First-principles data

HSE06 on r2SCAN geometries predicts that heavily Se-doped 4H-SiC (P6_3mc) with 2.78% substitution on the C sublattice (1.3×10²¹ cm⁻³) (neutral dopants in a periodic supercell, hexagonal site with 4 Si neighbours, lattice fixed at the undoped host's r2SCAN values, site symmetry m, without spin-orbit coupling) (remark: not checked against measurements) has a theoretical band gap of the pristine host of 3.137 eV.

r2SCAN gives GaP (space group F-43m) doped with Zn to 1.5×10²¹ cm⁻³ (6.25% substitution of Ga) (regularly spaced neutral dopants, constrained to the pristine r2SCAN cell, no SO coupling) (remark: not checked against measurements) a theoretical band gap of the pristine host of 1.848 eV.

LAK on r2SCAN geometries gives the F-43m InSb host with tellurium incorporated at 6.25% of the antimony lattice positions (9.0×10²⁰ cm⁻³) (ordered doping with neutral centers, lattice parameters constrained to undoped r2SCAN+rVV10 values, excluding spin-orbit coupling) (remark: not checked against measurements) a theoretical band gap of the pristine host of 0.347 eV.

TASK on r2SCAN geometries gives the F-43m AlSb host with zinc incorporated at 1.56% of the aluminum lattice positions (2.7×10²⁰ cm⁻³) (ordered doping with neutral centers, lattice parameters constrained to undoped r2SCAN+rVV10 values, excluding spin-orbit coupling) (remark: not checked against measurements) a theoretical band gap of the pristine host of 2.083 eV.

LAK on r2SCAN geometries predicts that the F-43m GaAs host with lead incorporated at 3.12% of the gallium lattice positions (6.9×10²⁰ cm⁻³) (regularly spaced neutral dopants, constrained to the pristine r2SCAN cell, no SO coupling) (remark: not checked against measurements) has a theoretical band gap of the pristine host of 1.414 eV.

r2SCAN predicts that Se-doped 3C-SiC (F-43m) with 3.12% of the C sites substituted (1.5×10²¹ cm⁻³) (regularly spaced neutral dopants, constrained to the pristine r2SCAN cell, no SO coupling) (remark: not checked against measurements) has a theoretical band gap of the pristine host of 1.720 eV.

HSE06 on r2SCAN geometries gives cubic diamond (Fd-3m) with 3.12% substitution of C by Te (dopant density 5.5×10²¹ cm⁻³) (ordered neutral dopants, r2SCAN lattice parameters of the pristine host, site symmetry 3m, spin-orbit coupling neglected) (remark: not checked against measurements) a theoretical band gap of the pristine host of 5.296 eV.

LAK on r2SCAN+rVV10 geometries gives fluorine-doped 2H-MoTe₂ (P63/mmc) at a doping level of 2.6×10²⁰ atoms/cm³ (1% Te-site substitution) (bulk vdW solid, neutral dopant array, undoped-host lattice parameters from r2SCAN+rVV10, site point group m, SOC off) (remark: not checked against measurements) a theoretical band gap of the pristine host of 0.942 eV.

r2SCAN predicts that heavily In-doped Si₃Ge (P-4m2) with 3.12% substitution on the Ge sublattice (3.8×10²⁰ cm⁻³) (ordered alloy phase, periodic dopants in the neutral charge state, undoped r2SCAN lattice vectors, spin-orbit effects omitted) (remark: not checked against measurements) has a theoretical band gap of the pristine host of 0.553 eV.

HSE06 on r2SCAN geometries predicts that cubic diamond (Fd-3m) with 0.781% substitution of C by Ga (dopant density 1.4×10²¹ cm⁻³) (regularly spaced neutral dopants, constrained to the pristine r2SCAN cell, no SO coupling) (remark: not checked against measurements) has a theoretical band gap of the pristine host of 5.295 eV.